Computed values

| Formula | Space group | Functional | Energy of mixing from Mg3Cd and Mg3In in the P63/mmc structure [meV/atom] |
|---|---|---|---|
| Mg6CdIn | P-6m2 | PET-OMat-S (machine-learned potential) | 4.133 |